Simulation summary

Formula & Symmetry & Case & Method & Result \\
\hline
MoSi2-type Ti2Pd & I4/mmm & (101) slab, 11.8 Å film & r²SCAN & surface energy 2.21 J m⁻² \\
monoclinic ordered Ge0.5Si3Sn0.5C3 & Cm & neutral native tin interstitial (Sn_i), 28-atom cell & r²SCAN & density of states within about 0.4 eV of the Fermi energy 0.144 states/eV per atom \\